Computed values

| Compound | Space group | Case | Functional | Remark | Result |
|---|---|---|---|---|---|
| Si(111), with one F on each top Si atom | - | etch step (*Si)2SiF2 + F2(g) → (*Si)SiF3 + *SiF (F2 breaking the Si-Si back bond; once the site has reacted with 1 F2), 1.15 nm² cell | ωB97M-V//r2SCAN+rVV10 | not checked against measurements; a ligand bridges two atoms, which the equation doesn't show; an adsorbed atom starts beneath the surface; other bonds change too | product energy with respect to the separated reactants -6.48 eV |
| CH3C(CH)(CH2)NH2 on Mo/N-terminated β-Mo2N(001) | - | - | RPBE//rev-vdW-DF2 | the same calculation in rev-vdW-DF2 missed its lab check | formation energy relative to CH4(g), NH3(g) and H2(g) 3.99 eV |
| amorphous InGaZnO4 with a low mass density of 4.75 g cm⁻³ | - | O atom (neighbours Zn at 2.00 Å (which has 4 O), In at 2.03 Å (6 O), In at 2.09 Å (5 O); 3.78 Å from the defect) at an O vacancy (charge 0; the missing O was bonded to 3 In; nearest metals In at 1.9 Å, In at 2.1 Å, In at 2.4 Å, Ga at 3.3 Å and Ga at 3.6 Å), broadening of 1 eV, energy axis shifted so the ZnO peak matches experiment | r2SCAN with a full core hole | not checked against measurements; a learned potential made the glass | cross section at the 1st of 3 maxima in the O K-edge NEXAFS spectrum 0.77 Mb; σ_peak (O K-edge, 2nd of 3 peaks) 0.89 Mb; O K-edge NEXAFS cross section at the 3rd of 3 maxima 0.36 Mb |
| zinc-blende SiGe | - | migration of the C interstitial, an ordered alloy, path: the lowest for long-range travel, charge 0 | hybrid DFT (HSE06) | not checked against measurements | lowest principal value of the elastic dipole difference, saddle point minus orientation-averaged ground state (positive = expansive) -11.1 eV; middle eigenvalue of ΔP = P_saddle − ⟨P_ground state⟩, with ⟨ ⟩ the average over orientations (positive for lattice expansion) -0.5 eV; ΔP_max, largest principal elastic dipole of the transition state after subtracting the orientation-averaged ground-state dipole (positive for dilatation of the crystal) 6.1 eV |
| Cu adatom at a close-packed step on Cu(100) with Ni at alternate step-edge sites | - | - | r2SCAN+rVV10 | the added element's arrangement is assumed | E_step − E_terrace (adatom at the lower step edge) -0.552 eV |
| O diffusion along the (11-22)[1-100] symmetric tilt grain boundary in hcp Ru | - | - | DFT (r2SCAN) | this method missed its lab check | Q along [1-100] (formation + migration) 1.15 eV; Q along [11-2-3] (formation + migration) 0.82 eV; activation energy in the easiest direction minus the bulk value -0.31 eV; segregation-corrected activation energy difference, Qgb + E_seg − Q_bulk (easiest direction) -0.98 eV |
| RhAl | Pm-3m | isolated 1.05 nm thick (110) slab, 5 atomic layers thick, top surface covered by an ordered fluorine overlayer at 8 atoms nm⁻², T = 300 K, current ∥ [1-10] | DFT (r2SCAN) | not checked against measurements | Sharvin conductance per unit width with EF shifted by -0.2 eV 6.05 G₀/nm; Sharvin conductance per unit width with EF shifted by -0.1 eV 5.81 G₀/nm; Sharvin conductance per unit width with EF shifted by +0.1 eV 4.73 G₀/nm; Sharvin conductance per unit width with EF shifted by +0.2 eV 4.50 G₀/nm |
| TiAl | P4/mmm | coherent twin boundary on (111) | DFT (r2SCAN) | rough | dilatation normal to the fault plane -0.01 angstrom |
| cubic diamond (C) | - | substitutional Cu (CuC), M_tot = 2 μ_B at q = +1, M_tot = 3 μ_B at q = 0 | hybrid DFT (HSE06) | the spin is unsure | total mass-weighted distortion ΔQ (+1/0) 0.85 amu^½ Å; largest atomic displacement between the +1 and 0 charge states 0.09 angstrom |
| wurtzite AlN doped with 8.33% In on the cation sites | - | (0001) film, -3% epitaxial strain, one Al44In4N48 SQS supercell, single-domain state | r2SCAN+rVV10 | not checked against measurements | second-order elastic constant C11 440 GPa; second-order elastic constant C12 182 GPa; second-order elastic constant C13 114 GPa; second-order elastic constant C33 455 GPa; second-order elastic constant C44 101 GPa |
| an intermediate of the gas-phase ligand exchange Rh(acac)3 + BH3 → RhH(acac)2 + BH2OC(CH3)(CHC(CH3)(O)) | - | singlet, with both the old and the new bonds; acac: acetylacetonate | PW6B95-D3(BJ)//ωB97X-D3(BJ) | not checked against measurements | H_rel (298 K, separated reactants as zero) -83.6 kJ mol⁻¹ |
| interstitial H at the Σ5 (310)[001] symmetric tilt grain boundary in bcc Mo | - | H boundary coverage Γ = 1/(0.31 nm²), extension normal to the boundary at 0 K with the in-plane lattice clamped, bicrystal with 52 sites, least width 5.2 Å and 13 Å between adjacent boundaries, its length with clean boundaries defining zero strain | DFT (r2SCAN) | - | distance between the H-Mo neighbours that the load stretches most (at the highest stress) 3.12 Å; radius of the largest void, to the nearest nucleus (at the highest stress) 2.2 Å; largest lateral slip between neighbouring atoms (at the highest stress) 0.2 Å |
| monoclinic ZrO2 | P2_1/c | Hg on the Zr site (HgZr), net magnetization 1 μB (q = +1), 0 μB (q = 0), metastable geometry for q = +1 | hybrid DFT (HSE06) | - | trap level Et − Ev (+/0) 0.94 eV; trap depth Ec − Et (+/0) 4.35 eV |
| initially bare α-quartz SiO2(0001), closed by siloxane bridges, after replacing 0.7 O per nm² by 2 Cl each | - | reaction O(surface) + 2 HCl(g) → 2 Cl(surface) + H2O(g), 1.44 nm² cell | (RPA+rSE)@PBEsol//r2SCAN+rVV10 | not checked against measurements | coverage-averaged reaction energy, 0 → this coverage 0.39 eV |
| bare W(110) | - | reaction WCl5 → WCl4* + Cl* at a full inhibitor layer of (dimethylamino)trimethylsilane (bound by SiMe3(NMe2) → SiC5H14N* + ½ H2; 2.0 per nm²), 1.48 nm² cell | optB88-vdW//r2SCAN+rVV10 | not checked against measurements; from a constrained structure, not a true saddle; the inhibitors move aside, over an unknown barrier | apparent barrier (transition state vs. separated reactants) -4.28 eV; activation energy from the adsorbed state 0.44 eV |
| gas-phase ion-pair formation e⁻ + TeCl(NHMe) → TeCl⁻ + NHMe⁺ (rearranged) + e⁻ | - | - | B2GP-PLYP-D3(BJ)//ωB97X-D3(BJ) | not checked against measurements | reaction threshold energy from thermochemistry at 0 K 5.87 eV |
| aqueous half-reaction [Ru(C3H4N2)(H2O)5]³⁺ + e⁻ ⇌ [Ru(C3H4N2)(H2O)5]²⁺ | - | ligand, in any protonation state: pyrazole | ωB97M-V/SMD//B3LYP-D4 with no outer waters and a literature proton hydration energy | this method missed its lab check; the method's mean absolute error on like measurements is 0.49 V | standard electrode potential relative to the standard hydrogen electrode (SHE) 1.03 V |
| bare Co(0001) surface | - | reaction MoO2Cl2 → MoO2Cl* + Cl* at a full inhibitor layer of aniline (bound by aniline → C6H6N* + ½ H2; 2.0 per nm²), less one molecule per cell,, supercell area 1.47 nm², p_gas = 10 Pa | transition-state theory on r2SCAN+rVV10 | not checked against measurements; from a constrained structure, not a true saddle; with estimated vibrations | log₁₀ of the Arrhenius prefactor for the surface reaction starting from the adsorbed state, in s⁻¹, at 400 °C 13.2; log k (base 10, k in s⁻¹) for the surface reaction from the adsorbed state at 400 °C 9.6 |
| Ni(CO)4 adsorbed on Al/Ni-terminated NiAl(110) | - | - | rev-vdW-DF2 | this method missed its lab check | E_ads (negative if bound) -0.55 eV; formation energy relative to Ni(s), CH4(g), H2O(g) and H2(g) 7.61 eV |
| the aqueous cleavage of the Mo-O bond of MoO2(OH)-OMoO2OH (a cluster model of MoO3) by OH⁻ | - | 3 further explicit waters, etchant at 1 mol/L, hydrolysis | r2SCAN-D4/SMD//B3LYP-D4 | this method missed its lab check; the metal has fewer neighbors than in many solids, so may react far more easily than its film; the metal may hold too few waters; ωB97M-V's barriers on metals are below measured ones; forms with a further bridge, which can be much lower, were left out | Δ‡G at 25 °C (greatest increase from the reactants or any preceding local minimum) 31.6 kJ mol⁻¹; base-10 logarithm of the per-bond Eyring rate in s⁻¹ at 25 °C and an etchant concentration of 1 mol L⁻¹ 7.3 |
| trisilylamine adsorbed on hydroxylated α-Al2O3(0001), with 15.3 bridging OH per nm² | - | associative (non-dissociative) adsorption at 0.73 nm⁻² | rev-vdW-DF2//r2SCAN+rVV10 | not checked against measurements | adsorption energy E_ads (negative = exothermic) -0.55 eV |
| reaction Rh(cyclo[CH2CHCHCHCHCH])(MeCp)* → Rh(MeCp)* + cyclo[CH2CHCHCHCHCH]* on Rh(211) | - | - | harmonic transition-state theory on rev-vdW-DF2 | this method missed its lab check on barriers | log10 kb (s⁻¹ per site, unit coverages) at 300 °C 6.2 |
| cubic BAs | - | interstitial N atom (N_i), in the lowest-lying minimum on its diffusion path | hybrid DFT (HSE06) | a rival form or path lies close; not checked against measurements | charge-state -1 relaxation volume, Fermi level pinned to the valence band edge 11.6 Å³; ΔV_rel (q = -1, EF = EC) 12.7 Å³ |
| F adlayer on MnP-structured RhSi(011), Si-terminated, indexed in the b < a < c axis setting | - | supercell area of 1.58 nm² | r2SCAN+rVV10//rev-vdW-DF2 | not checked against measurements; the surface itself rearranges; lies above a mixture of thinner and denser layers in rev-vdW-DF2; may be far too high, as forms that rebuild the surface were set aside | E_form per adsorbate (mean, 10.1 nm⁻², F2(g) reference) -3.87 eV |